Calculated properties

r2SCAN predicts that orthorhombic SrRhGa₂ (Pnma) has an enthalpy of formation of -0.65 eV atom⁻¹.
r2SCAN gives tetragonal Fe₁₄ZnAl (P4/mmm) a Fe–Fe nearest-neighbor distance of 2.46 Å, a shortest Fe–Zn distance of 2.50 Å and a shortest Fe–Al distance of 2.52 Å.
r2SCAN predicts that orthorhombic CaPdGa₂ (Cmcm) has a DOS(E_F) of 0.41 per eV per atom.
r2SCAN gives orthorhombic Rb₂Co₂RhS₄ (Fmmm) a magnetization M of 0.33 μB/atom.